With r²SCAN, we obtain for C on O's site next to Ge on Ga's site in β-Ga2O3 in C2/m (in its lowest form at each charge) (remark: not checked against measurements) a lowest principal value of the elastic dipole (positive if it expands the crystal) (charge +1, Fermi level at the valence band top) of -7.4 eV, a middle principal value of the elastic dipole (positive if it expands the crystal) (charge +1, Fermi level at the valence band top) of 8.4 eV and a highest principal value of the elastic dipole (positive if it expands the crystal) (charge +1, Fermi level at the valence band top) of 9.3 eV.
With LAK on r2SCAN geometries, we obtain for an In atom (with a share of the trapped electrons; neighbours O at 2.13, 2.20, 2.24, 2.39 and 2.42 Å; nearest metal Zn at 2.60 Å; 3.0 Å from the defect) at interstitial H (charge -1; as a hydroxyl; nearest metals Zn at 2.5 Å, Zn at 2.5 Å, Zn at 2.6 Å, Zn at 2.7 Å and In at 2.9 Å) in amorphous In-Zn oxide (In:Zn = 1:5) (remark: such values missed their lab check, which had only other elements; a learned potential made the glass; it may ionize in a larger cell; metals trap two of the electrons, and in HSE06 such forms are almost never as stable as charge +1; includes a lasting rearrangement of the glass) a quadrupole coupling C_Q of ¹¹⁵In of -245 MHz and a field-gradient asymmetry η of 0.34.
Calculations on substitutionally Cl-doped w-CdSe (P6_3mc), Cl on 6.25% of the Se sites, 1.1×10²¹ cm⁻³ (ordered doping with neutral centers, lattice parameters constrained to undoped r2SCAN+rVV10 values, excluding spin-orbit coupling) with HSE06 on r2SCAN geometries (remark: this method missed its lab check) yield a rise of the absorption edge (undoped host with as many electrons in rigid bands) of 1.606 eV, an optical effective mass (undoped host with as many electrons in rigid bands) of 0.443 m_e and a unscreened plasma energy (undoped host with as many electrons in rigid bands) of 1.85 eV.
Calculations on the aqueous cleavage of the Ga-O bond of [Ga(OH)3-OSi(OH)3]⁻ (a cluster model of a silicate of Ga) by H2O2 (keeping its O-O bond) (3 additional explicit H₂O, etchant at 1 mol L⁻¹, path starting with binding of the new group at the metal center) with r2SCAN-D4/SMD//B3LYP-D4 (remark: this method missed its lab check; the metal has fewer neighbors than in many solids, so may react far more easily than its film; the metal may hold too few waters; ωB97M-V's barriers on metals are below measured ones; forms with a further bridge, which can be much lower, were left out) yield a log10 of the Eyring rate per bond in s⁻¹ (25 °C, 1 mol/L of etchant) of 4.1.
Calculations on a vacancy of B beside O on N's site in free-standing monolayer h-BN with HSE06 (remark: the conduction band edge is a weakly bound state; an unsure charge correction; such values missed their lab check) yield a transition level below conduction band (-1/-2) of -0.56 eV.
With r2SCAN on r2SCAN+rVV10 geometries, we obtain for a C atom (in C3H9Si; bonded to 3 H and Si; one of 3 alike) of reacted SiMe3(NHSiMe3) (split into C3H10NSi (on Hf) and C3H9Si (on O)) on clean monoclinic HfO2(001) surface (adsorbate coverage of 0.95 per nm²) (remark: the surface is metastable, as it has a lower form; other products may be lower) a Bader charge of C (ground state) of -0.80 e, a Bader charge of C (with the core hole, counting its charge) of -1.44 e, an adsorbate's gain of Bader electrons with the core hole (which overstates the charge transfer) of 0.12 and a range of the initial-state C 1s shifts over the like atoms (highest less lowest) of 0.39 eV.
Calculations on gaseous Ga(C5Me5) (name: (pentamethylcyclopentadienyl)gallium) with binary-encounter-Bethe (BEB) theory on G0W0 levels//ωB97X-D3(BJ) (remark: not checked against measurements) yield a total electron-impact ionization cross section at 50 eV of 29.3 Å², a total electron-impact ionization cross section at 70 eV of 30.5 Å², a total electron-impact ionization cross section at 100 eV of 29.4 Å², a total electron-impact ionization cross section at 200 eV of 23.2 Å², a total electron-impact ionization cross section at 500 eV of 13.7 Å² and a total electron-impact ionization cross section at 1000 eV of 8.37 Å².
With PBEsol, we obtain for the band of the Si-O stretch of OH bonded to Si (mixed with the motion of the slab's own bonds; 3 modes per cell) at the reacting site after the step Ga-O-H* + HfCl4 → Ga-O-HfCl3* + HCl (earlier: GaMe3 binds at O-H and loses Me as CH4, then H2O replaces the grafted group's Me with OH, releasing CH4 (twice)) on SiO2(101) (α-cristobalite, 4.9 single silanols/nm²) (simulation cell of 1.6 nm²) (remark: such values missed their lab check in r2SCAN+rVV10; another conformer than in r2SCAN+rVV10; the product may have lower forms) a harmonic wavenumber (intensity-weighted mean) of 956 cm-1.